DFT results

HSE06 run on Rh4InSe8 [I-4m2], Cl on the Se site (Cl(Se)) (4-fold site), 1 out of 16 finished: D(E) averaged from about 0.4 eV below to about 0.4 eV above E_F = 0.370 states/eV per atom
HSE06 run on TiTaSn, (001) film, about 7 Å thick, with Al for the outermost Sn finished: D(E) averaged from about 0.2 eV below to about 0.2 eV above E_F = 1.074 states/eV per atom
r²SCAN run on V2O5 (vanadium(V) oxide) [Fdd2], N on the O site (N(O)) (site 1 of 3), x_N = 3.33% finished: average distance from the impurity site to the 2 nearest atoms = 1.821 angstrom
r²SCAN run on Fe3C-type Pt3Si(100), 8.3 Å slab finished: average distance from each atom to its closest neighbor = 2.352 angstrom, height difference between the highest and lowest nuclei in the film = 7.187 angstrom, smallest interatomic separation = 2.273 angstrom
HSE06 run on Ag3Cu7(101) [P4/mmm], 8.4 Å slab finished: work function φ = 4.15 eV
r²SCAN run on Mg4Co [I4/m], neutral Mg interstitial (Mg(i)), calculated in a cell of 60 atoms finished: D(E) averaged from about 0.4 eV below to about 0.4 eV above E_F = 0.443 states/eV per atom, degree of spin polarisation around E_F = -28.81 %, net spin magnetic moment per cell = 12.04 μB, largest on-site spin moment = 1.569 μB
PET-OMAD-S (machine-learned potential) run on YTi2Rh2(100) [I4/mmm], 6.3 Å slab finished: surface energy per unit area = 1.70 J/m²
r²SCAN run on TaWS2Se2, neutral Se vacancy defect (v(Se)) (next to 1 Ta and 2 W) in a sheet, calculated in a cell of 36 atoms finished: geometric thickness (center to center of the outermost atoms) = 3.284 angstrom, mean outward NN displacement Δr around the defect = 0.188 angstrom, max. displacement of host atoms = 0.491 angstrom
r²SCAN run on Zr2Pt2Ga [C2/c] finished: unit cell dimension a = 9.388 angstrom, b-axis length = 5.655 angstrom, lattice parameter c = 7.112 angstrom, density ρ = 11.88 g/cm3, average distance from each atom to its closest neighbor = 2.673 angstrom, lattice angle β of the conventional cell = 107.9 °
PET-OMat-S (machine-learned potential) run on Rb2CaThSe4 [P2/m], neutral Th interstitial, 32-atom cell, from the pure elements finished: ΔE_f = 3.38 eV
r²SCAN run on RbK2SbBr6 [R3], neutral Sb vacancy, 40-atom cell finished: mean outward NN displacement Δr around the defect = -0.127 angstrom, max. displacement of host atoms = 0.711 angstrom
HSE03 run on MgNb2Ir3(110) [P4/mmm], 4.1 Å slab (remark: doubtful) finished: D(E) averaged from about 0.2 eV below to about 0.2 eV above E_F = 0.586 states/eV per atom
TM run on Ca2Pt4Zn3Sn [P-4m2], neutral Zn vacancy (8-fold site), 30-atom cell finished: D(E) averaged from about 0.4 eV below to about 0.4 eV above E_F = 0.351 states/eV per atom
GGA-PBEsol run on Ti7Sn4 [R-3m], (10-11) surface, 14.3 Å film finished: D(E) averaged from about 0.2 eV below to about 0.2 eV above E_F = 1.047 states/eV per atom
GGA-PBEsol run on FeCo8Ni [Pm], Zn substituting for Fe, 1 in 4 finished: D(E) averaged from about 0.4 eV below to about 0.4 eV above E_F = 1.061 states/eV per atom, degree of spin polarisation around E_F = -42.87 %, net spin magnetic moment per cell = 59.57 μB, largest on-site spin moment = 2.385 μB
r2SCAN+rVV10 run on Rb2NaMnO4(010) [P2_1/m], 8.9 Å slab finished: ionization energy = 3.94 eV